Formula	Functional	Remark	Harmonic ΔG_ads at 200 °C, 10 Pa [eV]	Harmonic ΔG_ads at 300 °C, 10 Pa [eV]	Harmonic ΔG_ads at 400 °C, 10 Pa [eV]
Si2H6 surface species on C54-TiSi2(131) with Si and Ti in the outermost layer (axis lengths a < b < c)	optB88-vdW//rev-vdW-DF2	the same calculation in rev-vdW-DF2 missed its lab check on binding energies	-0.38	-0.12	0.13
SiCl2I2 surface species on an MoSi2(112) slab (tetragonal, Si-terminated)	optB88-vdW//rev-vdW-DF2	the same calculation in rev-vdW-DF2 missed its lab check on binding energies; an adsorbate has partly split	0.17	0.42	0.66
HI_ads on ruthenium (0001)	r2SCAN+rVV10//rev-vdW-DF2	the same calculation in rev-vdW-DF2 missed its lab check on binding energies; some starts fell apart, so it may be short-lived	0.15	0.36	0.57
SiH2F2_ads on iridium (211)	optB88-vdW//rev-vdW-DF2	the same calculation in rev-vdW-DF2 missed its lab check on binding energies; some starts fell apart, so it may be short-lived	0.70	0.92	1.12
BH2N(CH3)2_ads on molybdenum (321)	r2SCAN+rVV10//rev-vdW-DF2	the same calculation in rev-vdW-DF2 missed its lab check on binding energies	-1.35	-1.07	-0.80
Al(CH2CHCH2)(C2H5)2 adsorbed on Al/Co-terminated CoAl(110)	r2SCAN+rVV10//rev-vdW-DF2	the same calculation in rev-vdW-DF2 missed its lab check on binding energies; a bond is so stretched that an adsorbate may be little more than its pieces; the slab's lower magnetic state isn't used	-1.69	-1.40	-1.11
C2H4 adsorbed on Rh(211)	rev-vdW-DF2	this method missed its lab check on binding energies	-0.45	-0.20	0.03